First-principles data

According to PBE, delta-AuSn in P6_3/mmc (remark: without LO-TO splitting) has a top optical phonon of 149 cm-1. At the PBEsol level, beta-Si3N4 in P63/m shows a calculated band gap of 4.2 eV. Experiment gives Si3N4 (amorphous) a band gap of 5.0 eV (298 K). According to PBE, Ti7NiSi8 in Cm has an energy of formation of -0.6 eV/atom. At the PBE level, Zr5Si3 in I4/mcm shows a density of states within about 0.4 eV of the Fermi level of 0.940 states/eV per atom. According to r2SCAN, SnGa4Se7 in Pc (-0.5% uniaxial deformation along [001]) (remark: doubtful) has a hole mass (harmonic mean over directions) of 1.721 m_e. At the PBEsol level, TlGaPAs in Pmm2 (+1% uniaxial deformation along [001]) shows a volume of 25 Å³/atom. At the MACE-MPA-0 (machine-learned potential) level, LuSc3O6 in R3 shows a bulk modulus of 164 GPa. According to r²SCAN+D3(BJ), Cu4Cl3Br in P3m1 has a calculated band gap of 1.0 eV.